Computed values

When the Ta_Ti defect in AlTiN2 [I4_1/amd] (ordered alloy) is calculated with r2SCAN meta-GGA (remark: not checked against measurements), the solution energy (against bulk Ta and bulk Ti) is 1.85 eV.
When one B atom captured by the Nb monovacancy in NbSi2 [P6_222] (4-fold Si-coordinated B, relative to the defect-free host, chemical potentials of α-rhombohedral B and pure Nb) is calculated with r²SCAN+rVV10 on rescaled r²SCAN geometries (remark: not checked against measurements), the solution energy (without zero-point energy) is 4.40 eV.
We ran r2SCAN meta-GGA on the Mo_Pt defect in Al2Pt [Fm-3m] (remark: not checked against measurements) and found that its solution energy (against bulk Mo and bulk Pt) is 4.73 eV.
We ran r²SCAN+rVV10 on r²SCAN geometries on an Mo atom inserted into amorphous Ga2O3 (net charge +4, Fermi energy at midgap, cell average over ground-state sites) (remark: not checked against measurements; a learned potential made the glass; charge or spin leaves the guest in some cells) and found that its solution energy (against bulk Mo) is -3.01 eV.
We ran HSE06 on r²SCAN geometries on an Ni atom inserted into amorphous Si4O5N2 (net charge -1, Fermi energy at midgap, cell average over ground-state sites) (remark: not checked against measurements; a learned potential made the glass) and found that its solution energy (against a free Ni atom) is -2.11 eV.
When the Rh_Au defect in Au [Fm-3m] is calculated with PBEsol on r²SCAN geometries (remark: not checked against measurements), the solution energy (against bulk Rh) is 0.37 eV.
We ran PBEsol on r²SCAN geometries on interstitial Re in MoN [Pnma] (remark: not checked against measurements; the perfect host can distort, which makes this less sure) and found that its solution energy (against bulk Re) is 8.09 eV.
We ran r2SCAN meta-GGA on the Zn_i defect in WC [P-6m2] (remark: not checked against measurements) and found that its solution energy (against bulk Zn) is 7.33 eV.
We ran RPBE on rescaled r²SCAN geometries on Br trapped at a vacancy of N in TaN [P-62m] (Br next to 5 Ta and 6 N, including the vacancy's formation, Br taken from Br2 gas, removed N referred to the pure element) (remark: not checked against measurements) and found that its solution energy (without zero-point energy) is 8.68 eV and its solution energy (with zero-point energy from r2SCAN) is 8.73 eV.
When the Mo_Rh defect in RhSi [Pnma] (element-rich limits at μ_i = μ_i(pure element) or where a vacancy formation energy reaches zero, other compounds neglected) is calculated with optB86b-vdW on r²SCAN geometries (remark: not checked against measurements), the solution energy (Rh-rich, Mo from bulk Mo) is 1.87 eV and the solution energy (Si-rich, Mo from bulk Mo) is 0.30 eV.
We ran PBEsol on r²SCAN geometries on the Zr_Hf defect in HfN [Fm-3m] (remark: not checked against measurements) and found that its solution energy (against bulk Zr and bulk Hf) is -0.16 eV.
When La on Mo's site in Mo3Si [Pm-3n] (rich limits set by the pure elements or spontaneous vacancies, ignoring other compounds) is calculated with optB86b-vdW on r²SCAN geometries (remark: not checked against measurements), the solution energy (Mo-rich, La from bulk La) is 3.51 eV and the solution energy (Si-rich, La from bulk La) is 3.10 eV.
We ran optB86b-vdW on r²SCAN geometries on Pd on W's site in WN [Pm-3m] (rich limits set by the pure elements or spontaneous vacancies, ignoring other compounds) (remark: not checked against measurements) and found that its solution energy (W-rich, Pd from bulk Pd) is 3.30 eV and its solution energy (N-rich, Pd from bulk Pd) is 2.22 eV.
We ran PBEsol on r²SCAN geometries on the Sn_i defect in Ta2C [P-3m1] (remark: not checked against measurements) and found that its solution energy (against bulk Sn) is 8.25 eV.
When the Mg_i defect in Ta2N [P-31m] is calculated with PBEsol on r²SCAN geometries (remark: not checked against measurements), the solution energy (against bulk Mg) is 8.07 eV.
When P trapped at a vacancy of W in WSi2 [I4/mmm] (P next to 7 Si and 1 W, including the vacancy's formation, P taken from PH3 with release of H2, removed W referred to the pure element) is calculated with r2SCAN meta-GGA (remark: not checked against measurements; vacancy energies converge slowly with the cell's size in this crystal), the solution energy (without zero-point energy) is 5.45 eV and the solution energy (with zero-point energy) is 5.26 eV.
When the Pt_N defect in Nb2N [P-31m] (lowest-energy inequivalent site) is calculated with r2SCAN meta-GGA (remark: not checked against measurements), the solution energy (against bulk Pt and N2) is 6.73 eV.
When an isolated Al atom dissolved in sp²-bonded a-BN (net charge +3, Fermi energy at midgap, cell average over ground-state sites) is calculated with r2SCAN meta-GGA (remark: not checked against measurements; the glass is a bond-switching model; the glass settled further in some cells; charge or spin leaves the guest in some cells; an electronic state is unsure), the solution energy (against bulk Al) is 1.53 eV and the solution energy (against a free Al atom) is -2.06 eV.
When the Nb_Ta defect in AlTa2C [P6_3/mmc] is calculated with RPBE on r²SCAN geometries (remark: not checked against measurements), the solution energy (against bulk Nb and bulk Ta) is -0.05 eV.
When an Ag atom inserted into amorphous Zr2Al2O7 (net charge +1, Fermi energy at midgap, cell average over ground-state sites) is calculated with PBEsol on r²SCAN geometries (remark: not checked against measurements; a learned potential made the glass), the solution energy (against bulk Ag) is 1.72 eV and the solution energy (against a free Ag atom) is -1.37 eV.
When interstitial Cl in Ag [Fm-3m] (most stable site, Cl next to 6 Ag, Cl taken from Cl2 gas) is calculated with r2SCAN meta-GGA (remark: not checked against measurements), the solution energy (without zero-point energy) is 2.04 eV and the solution energy (with zero-point energy) is 2.06 eV.
We ran RPBE on r²SCAN geometries on an Mg atom inserted into amorphous Ni50Zr50 (atom relaxed after insertion at the largest voids, unweighted mean over sites) (remark: not checked against measurements; a learned potential made the glass) and found that its solution energy (against bulk Mg) is 0.60 eV and its solution energy at the easiest hop's saddle (against bulk Mg) is 1.64 eV.
We ran r²SCAN+rVV10 on r²SCAN geometries on an Ru atom inserted into amorphous La2Hf2O7 (for q = 0, averaged over cells with only the lowest-energy site of each counted) (remark: not checked against measurements; a learned potential made the glass) and found that its solution energy (against bulk Ru) is 2.79 eV and its solution energy (against a free Ru atom) is -3.88 eV.
We ran HSE06 on r²SCAN geometries on an interstitial Mo impurity in hydrogenated silicon carbonitride dielectric (amorphous SiCN:H, [H] = 21 at.%) (net charge +4, Fermi energy at midgap, cell average over ground-state sites) (remark: not checked against measurements; the glass is a bond-switching model; the guest binds to a flaw of the glass in some cells; the glass settled further in some cells) and found that its solution energy (against a free Mo atom) is 1.40 eV.